Calculated properties

| crystal | symmetry | system | theory | remark | electronic density of states near the Fermi level (within about 0.2 eV) [states/eV per atom] |
|---|---|---|---|---|---|
| BaPd2Al5(010) surface | Immm, orthorhombic | 14.6 Å film | GGA-PBEsol | - | 0.462 |
| Ca5Pd4Ag(110) surface | P4/mmm, tetragonal | 7.4 Å film | HSE12s | - | 0.355 |
| RuAl8 | I4/mmm | - | HSE12s | - | 0.377 |
| ScZrRuCo(110) surface | F-43m, cubic | 6.7 Å film | r2SCAN meta-GGA | doubtful | 0.978 |